First-principles data

Calculations on Sc₂CrRe₃ (#166) with r²SCAN yield a magnitude of e²qQ/h at the Cr site of 14.1 MHz, a frequency of the uppermost Cr NQR line of 7.07 MHz, a Vzz at the Re nucleus of -18.2 ×10²¹ V/m², a η of the EFG at Re of 0.20, a magnitude of e²qQ/h at the Re site of 853 MHz and a frequency of the uppermost Re NQR line of 254 MHz.
With r²SCAN, we obtain for Sr₂YbTaO₆ (#14) a magnitude of e²qQ/h at the Ta site of 217 MHz and a frequency of the uppermost Ta NQR line of 44.1 MHz.
With r2SCAN+rVV10, we obtain for MnNbTe₅ (#63) a magnitude of e²qQ/h at the Nb site of 12.4 MHz and a frequency of the uppermost Nb NQR line of 2.04 MHz.
Calculations on LuNi2Si2 (I4/mmm) with r²SCAN yield a magnitude of e²qQ/h at the Ni site of 1.05 MHz, a frequency of the uppermost Ni NQR line of 0.523 MHz, a Vzz at the Si nucleus of 1.63 ×10²¹ V/m² and a η of the EFG at Si of 0.00.
With r²SCAN, we obtain for CuAlSnS₄ (#74) a magnitude of e²qQ/h at the Al site of 0.821 MHz, a frequency of the uppermost Al NQR line of 0.227 MHz, a Vzz at the Sn nucleus of -2.46 ×10²¹ V/m² and a η of the EFG at Sn of 0.40.
With r²SCAN, we obtain for La₈Zn₂Ga (#12) a magnitude of e²qQ/h at the Ga site of 19.3 MHz and a frequency of the uppermost Ga NQR line of 10.5 MHz.
Calculations on MgAuZn (Cmcm) with r²SCAN yield a magnitude of e²qQ/h at the Zn site of 23.9 MHz and a frequency of the uppermost Zn NQR line of 7.15 MHz.
With r²SCAN, we obtain for Ta₄NiSi (#97) a magnitude of e²qQ/h at the Ni site of 13.3 MHz, a frequency of the uppermost Ni NQR line of 6.67 MHz, a Vzz at the Si nucleus of 1.81 ×10²¹ V/m² and a η of the EFG at Si of 0.00.
Calculations on BaLa₂FeS₅ (#140) with r²SCAN yield a magnitude of e²qQ/h at the La site of 17.5 MHz, a frequency of the uppermost La NQR line of 3.55 MHz, a Vzz at the Fe nucleus of -2.94 ×10²¹ V/m² and a η of the EFG at Fe of 0.06.
With r2SCAN+rVV10, we obtain for NaSrI₃ (#174) a magnitude of e²qQ/h at the Sr site of 25.7 MHz, a frequency of the uppermost Sr NQR line of 4.29 MHz, a Vzz at the I nucleus of -9.60 ×10²¹ V/m², a η of the EFG at I of 0.00, a magnitude of e²qQ/h at the I site of 160 MHz and a frequency of the uppermost I NQR line of 47.9 MHz.
With r2SCAN+U, we obtain for LiCoRuF₆ (#163) a magnitude of e²qQ/h at the Co site of 101 MHz, a frequency of the uppermost Co NQR line of 21.7 MHz, a Vzz at the Ru nucleus of 19.3 ×10²¹ V/m², a η of the EFG at Ru of 0.00, a magnitude of e²qQ/h at the Ru site of 214 MHz and a frequency of the uppermost Ru NQR line of 64.3 MHz.
Calculations on EuGe₂I₆ (#12) with r2SCAN+rVV10 yield a magnitude of e²qQ/h at the Ge site of 3.17 MHz and a frequency of the uppermost Ge NQR line of 0.519 MHz.